Formula & Symmetry & Case & Functional & Remark & Specific surface energy [J/m²] \\
\hline
SrSn$_3$Se$_4$(10-11) surface & R3m & - & DFT-r2SCAN & - & 0.22 \\
Ti3PbN & Cmcm & (010) surface & DFT-r2SCAN & - & 1.36 \\
12R-Ba$_4$ZrRu$_3$O$_{12}$(10-11) surface & - & - & DFT-r2SCAN & - & 1.31 \\
monoclinic rubidium tantalate(110) surface & - & - & DFT-r2SCAN & - & 0.54 \\
Sc$_2$PtGe(100) surface & P2$_1$/m & - & DFT-r2SCAN & - & 1.15 \\
C3A (Ca$_3$Al$_2$O$_6$) & R-3 & (01-12) surface & DFT-r2SCAN & - & 1.20 \\
PdSe & P42/m & (110) surface & DFT-r2SCAN & - & 0.73 \\
Ca$_3$MoO$_6$(10-1) surface & P2$_1$/c & - & DFT-r2SCAN & - & 1.03 \\
barium tritelluride (BaTe$_3$) & P-42$_1$m & (201) surface & DFT-r2SCAN & perhaps lowered by a distortion & 0.33 \\
alpha-calcium pentafluoroaluminate(010) surface & - & - & r2SCAN+rVV10 & - & 0.78 \\
Mg$_2$CdZn$_2$Se$_5$(110) surface & Imm2 & - & DFT-r2SCAN & - & 0.63 \\
BaCu2SnSe4 & P3121 & (10-14) surface & DFT-r2SCAN & - & 0.43 \\
MgRhP(11-21) surface & P-62m & - & DFT-r2SCAN & - & 1.10 \\
CuCdGaS3 & C2221 & (021) surface & r2SCAN+rVV10 & - & 0.71 \\
CaSnI4 & C2/m & (201) surface & DFT-r2SCAN & - & 0.09 \\
Cu$_2$HgGeTeSe$_3$(110) surface & Cm & - & DFT-r2SCAN & - & 0.36 \\
Cu$_6$TaNbTe$_8$(102) surface & P-4m2 & - & r2SCAN+rVV10 & perhaps lowered by a distortion & 0.69 \\
CaPb$_3$Se$_4$(010) surface & Cmmm & - & r2SCAN+rVV10 & - & 0.41 \\
chalcopyrite silver thioaluminate(102) surface & - & - & DFT-r2SCAN & - & 0.62 \\
BaNdAlO4 & I4mm & (110) surface & DFT-r2SCAN & may be polar & 2.54 \\
Hf$_3$InO(102) surface & Cmcm & - & DFT-r2SCAN & - & 1.65 \\
BaMg$_2$S$_3$(001) surface & Immm & - & DFT-r2SCAN & - & 0.58 \\
chalcopyrite CdSnAs2 & I-42d & (211) surface & r2SCAN+rVV10 & - & 0.72 \\
AgCuCdSnS$_4$(103) surface & I-4 & - & DFT-r2SCAN & - & 0.48 \\
monoclinic ScOF & P21/c & (11-1) surface & DFT-r2SCAN & - & 0.91 \\
CaPd$_3$O$_4$(211) surface & Pm-3n & - & DFT-r2SCAN & - & 1.47 \\
SrLaMnSbO$_6$(111) surface & Pc & - & r2SCAN+U & - & 1.26 \\
Sr4Cd3Si5 & P-6m2 & (10-13) surface & DFT-r2SCAN & - & 0.78 \\
LuCuGe(10-11) surface & P-6m2 & - & DFT-r2SCAN & - & 1.25 \\
Ag$_2$GaAlSe$_2$S$_2$(001) surface & C2 & - & DFT-r2SCAN & - & 0.69 \\
Sc$_3$CrO$_6$(11-23) surface & R-3 & - & DFT-r2SCAN & - & 1.51 \\
chalcopyrite zinc tin diarsenide(001) surface & - & - & r2SCAN+rVV10 & - & 0.88 \\